DFT results

HSE06 predicts that a chlorine atom occupying an oxygen lattice site neighboring a silicon atom occupying a zirconium lattice site in baddeleyite (zirconia) (charge 0, spin 1/2, on the O site with 3 Zr at a mean 2.09 Å, about C1 symmetry, nucleus: Zr with 7 O at 2.05 to 2.32 Å, 5.65 Å from the atom with the most spin) (remark: hardly checked against measurements for such a metal; this charge is never the stable one; much of the isotropic part may be the PAW potential's error; the isotropic part is numerically unsure by about 3 MHz; the orbital term is left out, and may be large; the isotropic part lacks core polarization) has an isotropic ⁹¹Zr HFCC of -6.59 MHz.